Simulation summary

crystal	symmetry	system	functional	remark	result
clean β-Si3N4(0001) slab	-	C atom (in C4F5; bonded to F and 2 C; one of 2 alike) of reacted octafluorocyclobutane (split into C4F5 (on N and Si) and 3 × F (on Si)), at a coverage of 0.67/nm²	r2SCAN ΔSCF on r2SCAN+rVV10 geometries	its lab check passed, but had no case like this; the surface is metastable, as it has a lower form; other products may be lower; less sure, as electrons probably drifted into a level that the hole pulls down	core-level C 1s binding energy (from the vacuum level of the adsorbate-free surface, calibrated to one measured line) 293.82 eV
amorphous InGaZnO4	-	In atom (with a share of the trapped electrons; neighbours O at 2.16, 2.18, 2.43 and 2.59 Å; nearest metal Ga at 2.75 Å; 1.73 Å from the defect) at an O vacancy with one H 4.0 Å away (charge -1; as H on metal; the missing O was bonded to 1 In, 1 Ga and 1 Zn; the metals nearest to the vacant site are Ga at 1.4 Å, In at 1.7 Å, Zn at 2.2 Å, Zn at 3.3 Å and In at 3.5 Å)	r2SCAN ΔSCF	not checked against measurements; a learned potential made the glass; metals trap two of the electrons, and in HSE06 such forms are almost never as stable as charge +1; without the cell's charged background, about 0.2 eV higher per unit of positive charge	core-level In 3d binding-energy shift (relative to its element's mean in the defect-free film) -0.12 eV
interstitial hydrogen near the interfaces of Si3N4 with the two polar faces of GaN	-	z = 5.0 Å into the a-Si3N4 from interface 1, GaN Ga face (0001) against amorphous Si3N4, coordination 1 N (q = +1) and 1 Si (q = -1)	HSE06 hybrid DFT	one site in one model; its depth differs with its charge; this method missed its lab check	transition level above valence band of GaN (+1/-1) 3.05 eV; transition level below conduction band of GaN (+1/-1) 0.16 eV; transition level above valence band of amorphous Si3N4 (+1/-1) 2.66 eV; transition level below conduction band of amorphous Si3N4 (+1/-1) 1.78 eV
the reactant complex of the gas-phase protolysis Al(N(CH3)2)3 + CH3SH → Al(N(CH3)2)2(CH3S) + HN(CH3)2	-	singlet	ωB97X-D3(BJ)	-	entropy at 298 K and 1 bar relative to the separated reactants -147.5 J/(mol K); total Hirshfeld charge on the first reactant's atoms -0.26 e
a shorted capacitor of wurtzite AlN (0001) between Pt(111) electrodes	-	8 cation planes thick, fcc Pt strained to fit the film, single domain, with 1/3 F added for each outermost cation at its top interface, at the bottom electrode	RPBE on r2SCAN+rVV10 geometries	the same calculation in r2SCAN+rVV10 missed its lab check; an electrode reconstructed; an interface reacted; includes any change in the interface's bonding	change in the electron barrier on polarization switching (pointing away from the electrode minus toward it) -0.08 eV
decomposition of CH3C(CH3)N* into CH3C(CH2)N* and H* over Ni/Si-terminated NiSi(010) (lattice constants ordered b < a < c)	-	-	r2SCAN+rVV10//rev-vdW-DF2	not checked against measurements	reaction energy (each species adsorbed separately) -0.32 eV
bilayer of a-HfO2 on top of a-In2O3	-	O vacancy with added N (charge -1; at the interface; nearest its centre are N at 0.0 Å, Hf at 2.1 Å and Hf at 2.1 Å) in a stack	PBEsol on HSE06 geometries	atoms' shifts narrowly missed their lab check; one small model of the interface	initial-state Hf 4f binding-energy shift caused by the defect (one atom 2.1 Å from the defect's centre, the lower in value of 2 sorts there) -0.48 eV; initial-state Hf 4f binding-energy shift caused by the defect (one atom 2.1 Å from the defect's centre, the higher in value of 2 sorts there) -0.42 eV; initial-state In 3d binding-energy shift caused by the defect (one atom 2.2 Å from the defect's centre) -0.31 eV; initial-state Hf 4f binding-energy shift caused by the defect (one atom 2.2 Å from the defect's centre) -0.35 eV; initial-state O 1s binding-energy shift caused by the defect (one atom 2.6 Å from the defect's centre) -0.25 eV; initial-state O 1s binding-energy shift caused by the defect (one atom 2.7 Å from the defect's centre) -0.38 eV
gallium zinc oxide (amorphous, 1 Ga per 2 Zn)	-	O atom (bonded to 4 Zn; 3.21 Å from the defect) at an O vacancy holding two H (charge +2; as one H on metal and a hydroxyl; the missing O was bonded to 1 Ga and 3 Zn; nearest metals Zn at 1.7 Å, Zn at 2.0 Å, Zn at 2.9 Å, Ga at 3.0 Å and Zn at 3.1 Å)	r2SCAN meta-GGA	such values missed their lab check; a learned potential made the glass; includes a lasting rearrangement of the glass	quadrupole coupling C_Q of ¹⁷O 2.83 MHz; field-gradient asymmetry η 0.73
gallium mononitride	-	complex of a hydrogen interstitial and a silicon dopant on a gallium site, total magnetic moment 1 μB for q = +1 and 0 μB for q = 0	DD-r2SCAN	one charge is never the lowest (negative U); the pair isn't bound at some charges; such values missed their lab check	relaxation energy (charge +1, from the geometry of charge 0) 1.13 eV; Huang Rhys factor (charge +1, from the geometry of charge 0) 22; effective phonon energy (charge +1, along the +1/0 configuration coordinate) 48 meV; relaxation energy (charge 0, from the geometry of charge +1) 1.35 eV; Huang Rhys factor (charge 0, from the geometry of charge +1) 21; effective phonon energy (charge 0, along the +1/0 configuration coordinate) 64 meV
hydroxylated α-Al2O3(0001), with 15.3 bridging OH per nm²	-	band of the O-H stretch of hydrogen-bonded OH bonded to two Al (the higher in wavenumber of 2 such; one mode per cell) at the reacting site before the step O-SiMe3* + AlMe3 → O-AlMe2* + SiMe4 (earlier: SiMe3(NMe2) binds at O-H and loses NMe2 as HNMe2), 1.4 nm² cell	rev-vdW-DF2	such values missed their lab check in r2SCAN+rVV10	harmonic wavenumber 3725 cm-1
RP-structured Ba5Sn4O13	-	I4/mmm, zero stress, ideal RP cell axes, a ≤ b	DFT-LDA	not checked against measurements	mean bond angle at the anions that join octahedra 179.3 degrees
gallium zinc oxide (amorphous, 2 Ga per 1 Zn)	-	Ga atom (bonded to 4 O; 3.00 Å from the defect) at an O vacancy holding two H (charge 0; as two H on metals; the missing O was bonded to 2 Ga and 1 Zn; nearest metals Ga at 1.7 Å, Zn at 1.8 Å, Ga at 2.1 Å, Ga at 3.0 Å and Ga at 3.3 Å)	LAK on r2SCAN geometries	such values missed their lab check; a learned potential made the glass	quadrupole coupling C_Q of ⁷¹Ga 13.3 MHz
cubic yttrium sesquioxide	Ia-3	complex of a native oxygen interstitial and a silicon dopant on an yttrium site, charge +1, C1 symmetry, local vibrational mode: the 3rd highest of 5	HSE06 at r2SCAN's lattice	its lab check passed, but had no case like this	harmonic wavenumber 881 cm-1
indium zinc oxide (amorphous, 1 In per 2 Zn)	-	In atom (bonded to 6 O; to 5 O without the defect; 3.58 Å from the defect) at interstitial H (charge -1; as a hydroxyl; nearest metals In at 2.4 Å, Zn at 2.5 Å, Zn at 2.5 Å, In at 2.6 Å and Zn at 3.4 Å)	LAK on r2SCAN geometries	such values missed their lab check, which had only other elements; a learned potential made the glass; it may ionize in a larger cell; metals trap two of the electrons, and in HSE06 such forms are almost never as stable as charge +1	quadrupole coupling C_Q of ¹¹⁵In -297 MHz
2H-stacked MoTe2 (P63/mmc) in which bromine substitutes for 1.56% of the tellurium atoms (impurity density 4.1×10²⁰ cm⁻³)	-	no SOC, bulk layered, periodic neutral dopants at the undoped r2SCAN+rVV10 lattice constants, 3m site	TASK on r2SCAN+rVV10 geometries	not checked against measurements; another form is close in energy, and other methods may prefer it	energy of the conduction valley at K relative to the band edge (undoped host) 0.027 eV; depth of the valence valley at K below the valence band edge (undoped host) 0.038 eV; change on doping in the depth of the valence valley at K below the valence band edge 0.000 eV
pristine Ge(100) in the p(2×2) asymmetric-dimer structure	-	band of the rock of CH2 bonded to C and N (mixed with the rock of CH3 bonded to C; the lower in wavenumber of 2 such; 4 modes per cell) at the reacting site after the step Hf(NEtMe)4 → Hf(NEtMe)3* + NEtMe*, in-plane cell area of 1.3 nm²	r2SCAN+rVV10	the product may have lower forms	share of the named motion in the band 45 %
amorphous SiO2 with 4.1 OH per nm²	-	band of the rock of CH3 bonded to Si (the highest in wavenumber of 3 such; 2 modes per cell) at the reacting site after the step O-H* + SiMe3(NEt2) → O-SiMe2(NEt2)* + CH4, 1.5 nm² cell	DFT (PBEsol)	not checked against measurements; one small patch, and a learned potential made the glass; the product may have lower forms	infrared intensity (per cell, field normal to the surface) 27 km/mol
isolated Mo adatom on monolayer WS2 under 3% biaxial tensile strain	-	-	r2SCAN+rVV10	the adatom is metastable, as it's lower once it enters or rearranges the surface	distance to the nearest W atom (at its lowest site) 2.21 Å; height above the clean surface's outermost atom (at its lowest site) -0.39 Å; magnitude of its Hirshfeld spin moment (at its lowest site) 0.00 μB
bare rutile GeO2(110)	-	ordered monolayer of the phosphonic acid C12H27O3P (R-PO(OH)2 → RPO3H* + H*, R = dodecyl, H* on a surface anion), 4.2 molecules per nm², 3 per cell	r2SCAN+rVV10 on rev-vdW-DF2 geometries	not checked against measurements; sensitive to the slab's thickness; not every molecule is bonded to the surface; a proton has passed between the heads, so the equation gives their average form	reaction energy per molecule (from the uncoated surface and the gas, negative if favourable) -3.60 eV
reaction H2O* + O* → 2 OH* on Al/Rh-terminated RhAl(110) precovered with 8.9 O per nm²	-	in-plane cell area 1.01 nm²	harmonic transition-state theory on rev-vdW-DF2	this method missed its lab check on clean surfaces' barriers; the surface itself rearranges; the layer rearranges into a higher form than its reference, and a lower one may exist; may include a further rebuilding of the surface	log10 of the forward rate constant in s⁻¹ (200 °C, per site at unit coverages) 10.9; log10 of the forward rate constant in s⁻¹ (300 °C, per site at unit coverages) 11.2; log10 of the forward rate constant in s⁻¹ (400 °C, per site at unit coverages) 11.5; log10 of the backward rate constant in s⁻¹ (300 °C, per site at unit coverages) 4.7
a-WO3	-	reaction W-O + H2O → W-OH + H-O of one molecule with one W-O bond, avg. over 3 typical bond sites	r2SCAN+rVV10	this method missed its lab check on reaction energies; a learned potential made the glass; its cells are open ones, with large voids; the search is unsure in glasses with a metal; at some sites the attacked bond doesn't fully break	reaction energy (from the free gas and the empty glass, negative if favourable) -0.04 eV
columbium carbide	Fm-3m	sheared along [1-10] on (110), cell otherwise free to relax	r2SCAN meta-GGA	past the first instability in r2SCAN	shortest Nb-C distance (among the unstrained crystal's neighbours, at the highest stress) 2.11 Å; longest Nb-C distance (among the unstrained crystal's neighbours, at the highest stress) 2.56 Å
Si(110) with adsorbed H covering the rest of the surface	-	band of the symmetric Si-H stretch of SiH3 bonded to Ge (one mode per cell) at the reacting site after the step Si2H6(g) → SiH3* + SiH3* (at two bonded surface atoms (bare Si and bare Ge)), in-plane cell area of 1.3 nm²	DFT (PBEsol)	not checked against measurements; the product may have lower forms	infrared intensity (per cell, field normal to the surface) 23 km/mol
non-crystalline In–Ga–Zn oxide with [In]:[Ga]:[Zn] = 3:1:1	-	O atom (neighbours In at 2.04 Å (which has 4 O), In at 2.12 Å (5 O), In at 2.15 Å (5 O); 2.58 Å from the defect) at an O vacancy (charge +2; the missing O was bonded to 3 In; nearest metals In at 2.4 Å, In at 2.5 Å, In at 3.0 Å, Zn at 3.1 Å and In at 3.2 Å), 1 eV broadening applied, energy calibrant: measured ZnO peak	r2SCAN with a full core hole	such values missed their lab check; a learned potential made the glass	onset of the O K-edge absorption (where the cross-section reaches 0.25 Mb) 531.26 eV; centroid of the O K-edge absorption (over 528 to 548 eV) 538.31 eV; peak energy of the O K-edge absorption (1st of 2 peaks) 532.5 eV; peak energy of the O K-edge absorption (2nd of 2 peaks) 536.9 eV
cristobalite-like germanium(IV) selenide	I-42d	palladium dopant on a germanium site	HSE06 hybrid DFT	less sure for a partly filled d or f shell; a charge may not be stable; the host's gap may be too narrow	transition level above valence band (+2/0) 0.28 eV; transition level below conduction band (+2/0) 2.17 eV; transition level above valence band (-2/-3) 2.42 eV; transition level below conduction band (-2/-3) 0.02 eV
an antiparallel bilayer of CdI2-type ZnBr2 on GaSe in AbbA CbA stacking	-	sites lettered from the bottom, anions in capitals, strained to a common lattice	r2SCAN+rVV10	not checked against measurements; rough, as the fitted sliding curve is poor	interlayer shear mode of rigid layers 13.1 cm-1
indium monoarsenide	F-43m	[111] tensile test at a constant confining pressure of 4 GPa, other stresses relaxed, stress and strain measured from the hydrostatically compressed state	RPBE	not checked against measurements	ideal tensile strength (first peak of the true stress) 12.1 GPa; engineering tensile strain at the peak stress 20 %
free-standing (100) ZnO slab (bct, P42/mnm) comprising 6 cation layers	-	indices based on a 5.5 × 5.5 × 3.3 Å unit cell, 2×1 supercell, coverage of 2 HF per 36 Å² on each side	r2SCAN on r2SCAN+rVV10 geometries	not checked against measurements	surface energy (mean of both faces, relative to the crystal and free HF at 0 K) -0.32 J/m2; energy relative to the bulk wurtzite (P63mc) phase and free HF at 0 K 5.7 meV per cation; energy of the crystal that it was cut from relative to the bulk wurtzite (P63mc) phase 65.5 meV per cation; energy change from the bare film (per HF taken up, negative if favorable) -1.216 eV
rock salt lead monoselenide	-	silicon interstitial, each chemical potential set to the energy per atom of the pure element	rev-vdW-DF2 with HSE06 band edges	a lower state may be missing; not checked against measurements	formation energy with Fermi level in mid gap 1.98 eV; most stable charge with Fermi level in mid gap 4 e
vacancy-compensated In-doped Pca2₁ HfO2, In on 6.25% of cation sites and vacancies on 1.56% of O sites	-	(001) epitaxial film, biaxial strain of +2%, alloy modelled by one Hf30In2O63 SQS, spatially uniform switching where the spacer layers turn polar and the polar layers turn into spacers	r2SCAN meta-GGA	the same calculation in r2SCAN+rVV10 missed its lab check; real films switch at far lower fields	intrinsic coercive field from the path's steepest slope (forward) 29.9 MV/cm; intrinsic coercive field from the path's steepest slope (backward) 38.1 MV/cm
homogeneous gas reaction in which Ta(CH3)2I3 and Al(CH3)3 swap ligands to yield Ta(CH3)3I2 and Al(CH3)2I	-	-	CCSD(T)//ωB97X-D3(BJ)	not checked against measurements	reaction enthalpy at 298 K -15.2 kJ/mol
bare Ta(110) substrate	-	ordered monolayer of C6H6O (R-OH → RO* + ½ H2, R = phenyl), Γ = 3.72 molecules nm⁻², 2/cell	rev-vdW-DF2	not checked against measurements	work function of the uncoated surface 5.02 eV